DFT results

With TASK, we obtain for a regular Ge-Ge bond with added H near the GeO$_2$/Ge(001) interface (model 2) (0.0 angstroms inside the germanium from interface 1) (remark: one site in one model; a metastable level in HSE06; the same calculation in HSE06 missed its lab check) a (0/-1) charge transition level above the Ge VBM of 0.13 eV.

With HISS, we obtain for interstitial hydrogen near the interface between SiO$_2$ and Ge(001) (7.2 Å deep in the Ge from interface 2, bonds to 2 Ge at charge +1 vs. 1 Ge at charge -1) (remark: one site in one model; a metastable level in HSE06; the same calculation in HSE06 missed its lab check) a (+1/0) charge transition level above the Ge VBM of 0.65 eV and a (0/-1) charge transition level above the Ge VBM of 0.54 eV.

With HISS, we obtain for the fluorine–oxygen-vacancy complex in the vicinity of the Ge(001)–Al$_2$O$_3$ interface (0.4 Å inside the amorphous Al$_2$O$_3$ layer from interface 1, the top (001) Ge face) (remark: one site in one model; one charge is only metastable; includes a wider rearrangement of the stack; the same calculation in HSE06 missed its lab check) a (-2/-3) charge transition level above the Ge VBM of 1.01 eV.

Calculations on V_Si near the pseudomorphic Ge/Si(001) interface (d = 2.1 Å into Si from interface 1, 4 bonded Si neighbours) with TASK (remark: one site in one model; one charge is only metastable; the defect moves or rebonds away from this site; a nearby site is lower; a lower state of another sort isn't counted; the same calculation in HSE06 missed its lab check) yield a (0/-1) charge transition level above the Ge VBM of -0.87 eV.